{"compound": "Hf3Ti2NbN6", "space_group": "C2/m", "method": "GGA-PBEsol", "logarithmic mean energy of the phonons that couple [meV]": 24.8, "London penetration depth without defects [nm]": 43, "coherence length without defects [nm]": 35, "spread of the superconducting gap over the Fermi surface [%]": 39, "product of λ and the phonons' mean square energy [meV²]": 1108}
{"compound": "Al3Ti4Ta2NbO20", "space_group": "Pnc2", "method": "r²SCAN", "formation energy [eV/atom]": -3.2}
{"compound": "NbIr2B2", "space_group": "R3m", "method": "r²SCAN", "volume [Å³/atom]": 12}
{"compound": "MnF2", "space_group": "I4/m", "system": "temperature: 300", "method": "Boltzmann equation in PET-OMat, on a structure that the potential relaxed and DFT didn't", "share of the lattice thermal conductivity that is tunnelling between modes at 300 K by the Boltzmann equation in a learned potential [%]": 10.03, "share of the heat-carrying phonons' scattering that is by four-phonon collisions at 300 K by the Boltzmann equation in a learned potential [%]": 13.4, "free path beyond which half of the heat is carried at 300 K by the Boltzmann equation in a learned potential [nm]": 13.3, "lattice thermal conductivity along a at 300 K by the Boltzmann equation in a learned potential [W/(m K)]": 1.92, "lattice thermal conductivity along b at 300 K by the Boltzmann equation in a learned potential [W/(m K)]": 1.92, "lattice thermal conductivity along c at 300 K by the Boltzmann equation in a learned potential [W/(m K)]": 7.15, "measured": "MnF2 (P42/mnm): thermal conductivity = 7.7 W/(m K) (single crystal, along a, 300 K)"}
{"compound": "Cr2O3F", "space_group": "Pmn21", "method": "r²SCAN", "density [g/cm³]": 4.77, "energy above competing phases [meV/atom]": 18, "cohesive energy [eV/atom]": 5.17}
{"compound": "CdZnInOF5", "space_group": "Cmmm", "method": "HSE", "calculated least direct gap [eV]": 3.76}
{"compound": "Ag2InAlTe4", "space_group": "I-4", "method": "HSE", "calculated band gap [eV]": 1.5}
{"compound": "Nd2CuSbO7", "space_group": "Imma", "system": "temperature: 300", "method": "r2SCAN+U", "remark": "without scattering by spins", "lattice thermal conductivity in its best direction at 300 K by the Boltzmann equation in r2SCAN+U [W/(m K)]": 4.00, "mean lattice thermal conductivity with one isotope of each element at 300 K by the Boltzmann equation in r2SCAN+U [W/(m K)]": 3.88, "lattice thermal conductivity along a at 300 K by the Boltzmann equation in r2SCAN+U [W/(m K)]": 4.00, "lattice thermal conductivity along b at 300 K by the Boltzmann equation in r2SCAN+U [W/(m K)]": 3.79, "lattice thermal conductivity along c at 300 K by the Boltzmann equation in r2SCAN+U [W/(m K)]": 3.74}
{"compound": "Nb2W2AlC3", "space_group": "P63/mmc", "method": "a learned potential, on a structure that the potential relaxed and DFT didn't", "volume by a learned potential, on a structure that it relaxed and DFT didn't [Å³ per atom]": 12.27, "formation energy by a learned potential, on a structure that it relaxed and DFT didn't [eV per atom]": -0.348, "energy above rivals by a learned potential, on a structure that it relaxed and DFT didn't [meV per atom]": 85}
{"compound": "cristobalite-type BPO4", "space_group": "I-4", "system": "temperature: 300", "method": "r²SCAN", "lattice thermal conductivity in its best direction at 300 K by the Boltzmann equation in r2SCAN [W/(m K)]": 57.44, "mean lattice thermal conductivity with one isotope of each element at 300 K by the Boltzmann equation in r2SCAN [W/(m K)]": 54.92, "share of the heat-carrying phonons' scattering that is by four-phonon collisions at 300 K by the Boltzmann equation in r2SCAN [%]": 8.0, "free path beyond which half of the heat is carried at 300 K by the Boltzmann equation in r2SCAN [nm]": 52.8, "lattice thermal conductivity along a at 300 K by the Boltzmann equation in r2SCAN [W/(m K)]": 57.44, "lattice thermal conductivity along b at 300 K by the Boltzmann equation in r2SCAN [W/(m K)]": 57.44}
{"compound": "Cs6Ni3As2P4", "space_group": "Cmcm", "method": "r²SCAN", "formation energy [eV/atom]": -0.6}
{"compound": "ordered LiIn1.75Al0.25GeSb", "space_group": "P3m1", "method": "Meep, on r2SCAN+rVV10 with the gap of HSE06", "wire-grid extinction ratio at 365 nm [dB]": 42.1, "wire-grid transmittance at 365 nm [%]": 63}